Computed values

Calculations on bismutocolumbite (bismuth orthoniobate) with MACE-MPA-0 (machine-learned potential) yield an enthalpy of formation of -2.2 eV atom⁻¹.

With RPBE, we obtain for orthorhombic In3Ga2P5 (Imm2) (remark: doubtful: it includes the strain energy of another functional's geometry) an enthalpy of formation of -0.3 eV atom⁻¹.